Calculated properties

Crystal, Space group, System, Method, Result
BaCaSi, Pnma, "(010) surface, 10.0 Å film", r²SCAN, electron affinity 2.11 eV
Hf₄RhPd, Cmmm, "(100) face, 9.2 Å film", r²SCAN, mean distance to the nearest neighbour 2.731 Å; distance between the film's outermost nuclei 6.889 Å; shortest distance between two atoms 2.654 Å
NaLiMnI₃Br, P1, -, PET-OMat-S (machine-learned potential), volume 40.5 Å³/atom
LiCuAg2Cl4, I-42m, -, GFN1-xTB (tight binding), elastic constant C44 9.04 GPa; highest zone-centre vibration of the computed cell 347.9 cm⁻¹; energy of mixing from LiAg3Cl4 and LiCu3Cl4 in the I-42m structure -0.661 meV/atom; Poisson's ratio (Hill average) 0.423; longitudinal speed of sound in a polycrystal 3.579 km/s; transverse speed of sound in a polycrystal 1.304 km/s